Simulation summary

[transition-state theory on rev-vdW-DF2//r²SCAN+rVV10] clean Si(111)-2×2 with adatoms, reaction NH3(g) → NH2* + H* (dissociative adsorption; NH2 goes to the Si adatom and H to the Si rest atom) at an adatom and the nearest rest atom (bare Si and bare Si), cell area 1.54 nm² (remark: r2SCAN+rVV10 missed its lab check on barriers; a spin crossing wasn't calculated): lg(r/s⁻¹) per vacant site for reaction from the gas phase at 400 °C and 1 Torr = 4.2, lg(r/s⁻¹) per vacant site for reaction from the gas phase at 600 °C and 1 Torr = 3.7, lg(r/s⁻¹) per vacant site for reaction from the gas phase at 800 °C and 1 Torr = 3.5, lg(r/s⁻¹) per vacant site for reaction from the gas phase at 1000 °C and 1 Torr = 3.3
[transition-state theory on r²SCAN+rVV10] uncovered Si0.75Ge0.25(001) growth surface with 2×1 surface symmetry, reaction PH3(g) → PH2* + H* (dissociative adsorption) at the two atoms of one dimer (bare Si and bare Si), 2.41 nm² supercell (remark: this method missed its lab check on barriers; one random arrangement of the alloy): log rate (base 10, s⁻¹ per free site) with the gas at 1 Torr as the initial state, at 800 °C = 4.7, log rate (base 10, s⁻¹ per free site) with the gas at 1 Torr as the initial state, at 1000 °C = 4.4, log k (base 10, s⁻¹) referenced to the adsorbed state, T = 400 °C = 6.6, log k (base 10, s⁻¹) referenced to the adsorbed state, T = 600 °C = 8.0, log k (base 10, s⁻¹) referenced to the adsorbed state, T = 800 °C = 8.8, log k (base 10, s⁻¹) referenced to the adsorbed state, T = 1000 °C = 9.4
[transition-state theory on rev-vdW-DF2//r²SCAN+rVV10] otherwise H-covered Si(001)-2×1, reaction Si3H8(g) → Si2H5* + SiH3* (dissociative adsorption) at the two atoms of one dimer (bare Ge and bare Ge), 2.36 nm² cell (remark: r2SCAN+rVV10 missed its lab check on barriers): log rate (base 10, s⁻¹ per free site) with the gas at 1 Torr as the initial state, at 400 °C = 0.5, log rate (base 10, s⁻¹ per free site) with the gas at 1 Torr as the initial state, at 600 °C = 0.5, log rate (base 10, s⁻¹ per free site) with the gas at 1 Torr as the initial state, at 800 °C = 0.5, log rate (base 10, s⁻¹ per free site) with the gas at 1 Torr as the initial state, at 1000 °C = 0.6, log k (base 10, s⁻¹) referenced to the adsorbed state, T = 400 °C = 8.1, log k (base 10, s⁻¹) referenced to the adsorbed state, T = 600 °C = 8.9
[transition-state theory on rev-vdW-DF2//r²SCAN+rVV10] NH2/NH-terminated β-Si3N4(0001) (6.0 NH2 nm⁻², 6.0 NH nm⁻²), reaction N-H* + SiI4 → N-SiI3* + HI (first ligand exchange), 1.50 nm² supercell (remark: r2SCAN+rVV10 missed its lab check on barriers; a lower path may exist): log rate (base 10, s⁻¹ per free site) with the gas at 1 Torr as the initial state, at 100 °C = -9.4, log rate (base 10, s⁻¹ per free site) with the gas at 1 Torr as the initial state, at 200 °C = -7.6, log rate (base 10, s⁻¹ per free site) with the gas at 1 Torr as the initial state, at 300 °C = -6.4, log rate (base 10, s⁻¹ per free site) with the gas at 1 Torr as the initial state, at 400 °C = -5.6, log k (base 10, s⁻¹) referenced to the adsorbed state, T = 100 °C = -1.9, log k (base 10, s⁻¹) referenced to the adsorbed state, T = 200 °C = 0.9
[transition-state theory on r²SCAN+rVV10] SiO2(101) surface in the α-cristobalite phase with a silanol number of 4.9 OH/nm² (single silanols), etch step (*O)3SiBr + HF(g) → (*O)3SiF + HBr(g) (HF replacing Br), cell area 1.63 nm² (remark: this method missed its lab check on barriers): log10 of the rate of passage through the TS in s⁻¹ per free site from the gas-phase reactant at 1 Torr and 25 °C = -14.4, log10 of the rate of passage through the TS in s⁻¹ per free site from the gas-phase reactant at 1 Torr and 250 °C = -7.2, log10 of the rate of passage through the TS in s⁻¹ per free site from the gas-phase reactant at 1 Torr and 600 °C = -3.3, decadic logarithm of the barrier-crossing rate constant in s⁻¹ from the adsorbed state at 25 °C = -12.9, decadic logarithm of the barrier-crossing rate constant in s⁻¹ from the adsorbed state at 250 °C = -2.0, decadic logarithm of the barrier-crossing rate constant in s⁻¹ from the adsorbed state at 600 °C = 3.8
[transition-state theory on HSE06-D3(BJ)//r²SCAN+rVV10] OH-covered a-InGaZnO4 with 6.9 OH nm⁻², reaction O-SnMe(NMe2)2* + H2O → O-SnMe(NMe2)(OH)* + HNMe2 (co-reactant's ligand exchange; following O-H* + SnMe(NMe2)3 → O-SnMe(NMe2)2* + HNMe2; the grafted Sn is bonded to two O of the surface), 1.16 nm² supercell (remark: r2SCAN+rVV10 missed its lab check on barriers; a higher saddle may lie on the way; one patch of a glass that a learned potential made): log rate (base 10, s⁻¹ per free site) with the gas at 1 Torr as the initial state, at 200 °C = 3.7, log rate (base 10, s⁻¹ per free site) with the gas at 1 Torr as the initial state, at 300 °C = 3.3, log rate (base 10, s⁻¹ per free site) with the gas at 1 Torr as the initial state, at 400 °C = 3.1, log k (base 10, s⁻¹) referenced to the adsorbed state, T = 100 °C = 3.5, log k (base 10, s⁻¹) referenced to the adsorbed state, T = 200 °C = 5.3, log k (base 10, s⁻¹) referenced to the adsorbed state, T = 300 °C = 6.4
[transition-state theory on rev-vdW-DF2//r²SCAN+rVV10] fluorinated wurtzite ZnO(10-10) with 11.9 F/nm², ligand transfer F* + GeCl4 → Cl* + GeFCl3, which hands Cl to a top Zn atom (originally bonded to 4 F and 1 O), 1.34 nm² supercell (remark: r2SCAN+rVV10 missed its lab check on barriers; the surface is metastable, as it has a lower form): lg(r/s⁻¹) per free surface site at 150 °C, starting from the gas at a pressure of 1 Torr = -1.1, lg(r/s⁻¹) per free surface site at 250 °C, starting from the gas at a pressure of 1 Torr = -0.7, lg(r/s⁻¹) per free surface site at 350 °C, starting from the gas at a pressure of 1 Torr = -0.4, common logarithm of the elementary-step rate constant in s⁻¹ at 150 °C, referenced to the adsorbed state = 6.0, common logarithm of the elementary-step rate constant in s⁻¹ at 250 °C, referenced to the adsorbed state = 7.1, common logarithm of the elementary-step rate constant in s⁻¹ at 350 °C, referenced to the adsorbed state = 7.9
[transition-state theory on RPBE//r²SCAN+rVV10] H-terminated GaN(0001) apart from the reaction site, reaction InCH3(g) + NH2* → NH(InH(CH3))* (insertion in a surface bond) at a surface Ga atom, H coverage of 3/4 monolayer, adjacent Ga-H group, surface supercell of 1.05 nm² (remark: not checked against measurements; the surface rearranged as it relaxed): log rate (base 10, s⁻¹ per free site) with the gas at 1 Torr as the initial state, at 900 °C = -2.4, log rate (base 10, s⁻¹ per free site) with the gas at 1 Torr as the initial state, at 1100 °C = -1.6, log k (base 10, s⁻¹) referenced to the adsorbed state, T = 700 °C = -1.0, log k (base 10, s⁻¹) referenced to the adsorbed state, T = 900 °C = 1.5, log k (base 10, s⁻¹) referenced to the adsorbed state, T = 1100 °C = 3.2
[transition-state theory on r²SCAN+rVV10] H-covered Ge(001)-2×1, reaction SiH2Cl2(g) + H* → SiHCl2* + H2(g) (exchange with a surface group; the two bonds swap partners) at a surface Ge atom, 2.56 nm² cell (remark: not checked against measurements; a lower path may exist): log rate (base 10, s⁻¹ per free site) with the gas at 1 Torr as the initial state, at 300 °C = -14.7, log rate (base 10, s⁻¹ per free site) with the gas at 1 Torr as the initial state, at 400 °C = -12.2, log rate (base 10, s⁻¹ per free site) with the gas at 1 Torr as the initial state, at 500 °C = -10.3, log k (base 10, s⁻¹) referenced to the adsorbed state, T = 300 °C = -5.9, log k (base 10, s⁻¹) referenced to the adsorbed state, T = 400 °C = -3.2, log k (base 10, s⁻¹) referenced to the adsorbed state, T = 500 °C = -1.2
[transition-state theory on RPBE//r²SCAN+rVV10] a-HfO2 with 6.7 F/nm², ligand transfer F* + SiHCl(CH3)2 → Cl* + SiHF(CH3)2, which hands Cl to a top Hf atom (originally bonded to 5 F and 1 O), 1.19 nm² supercell (remark: r2SCAN+rVV10 missed its lab check on barriers; a higher saddle may lie on the way; one patch of a glass that a learned potential made; the barrier may be largely the molecule's release from another site; the surface is metastable, as it has a lower form): lg(r/s⁻¹) per free surface site at 150 °C, starting from the gas at a pressure of 1 Torr = -11.0, lg(r/s⁻¹) per free surface site at 250 °C, starting from the gas at a pressure of 1 Torr = -8.8, lg(r/s⁻¹) per free surface site at 350 °C, starting from the gas at a pressure of 1 Torr = -7.3
[transition-state theory on r²SCAN+rVV10] otherwise H-covered 4H-SiC(11-20), reaction H2(g) + Cl* → H* + HCl(g) (exchange with a surface group; the two bonds swap partners) at a surface Si atom, a neighbouring C bears H, 1.07 nm² cell (remark: not checked against measurements): log rate (base 10, s⁻¹ per free site) with the gas at 1 Torr as the initial state, at 1100 °C = -4.2, log rate (base 10, s⁻¹ per free site) with the gas at 1 Torr as the initial state, at 1350 °C = -2.9, log rate (base 10, s⁻¹ per free site) with the gas at 1 Torr as the initial state, at 1600 °C = -1.9
[transition-state theory on r²SCAN+rVV10] clean In0.5Ga0.5P(110), reaction AsH3(g) → AsH2* + H* (dissociative adsorption; AsH2 goes to the Ga atom and H to the P atom) at two bonded surface atoms (bare Ga and bare P), 1.36 nm² cell (remark: this method missed its lab check on barriers; one random arrangement of the alloy): log rate (base 10, s⁻¹ per free site) with the gas at 1 Torr as the initial state, at 400 °C = -0.3, log rate (base 10, s⁻¹ per free site) with the gas at 1 Torr as the initial state, at 550 °C = 0.3, log rate (base 10, s⁻¹ per free site) with the gas at 1 Torr as the initial state, at 700 °C = 0.7, log k (base 10, s⁻¹) referenced to the adsorbed state, T = 400 °C = 5.4, log k (base 10, s⁻¹) referenced to the adsorbed state, T = 550 °C = 6.7, log k (base 10, s⁻¹) referenced to the adsorbed state, T = 700 °C = 7.6